Simulation summary

formula; space group; system; theory; remark; ionization potential [eV]
tetragonal zirconium(IV) oxide(100) slab; -; 7.2 Å film; PBEsol; -; 5.90
ordered InTe₀.₅Se₀.₅; -; two-dimensional crystal; WC; doubtful; 5.43
2H-tungsten(IV) telluride; #194; two-dimensional crystal, 3 layers; r2SCAN; -; 4.73
pyrite-type magnesium difluoride(001) slab; -; 4.9 Å film; PBE; -; 8.25
ordered Ga₀.₅Al₀.₅P₀.₅Sb₀.₅(11-20) slab; #156; 4.1 Å film; PBEsol; -; 5.47
wurtzite MgTe; P63mc; (11-20) surface, 20.5 Å film; PW91; -; 5.85
lithium zinc phosphide; -; (110)-oriented film, about 14 Å thick, with Cu for the outermost Li; PBE+D3(BJ); -; 4.83
ordered Mg₀.₂Cd₀.₈S₀.₂Se₀.₈(100) slab; #44; 6.4 Å film; PBEsol; -; 5.59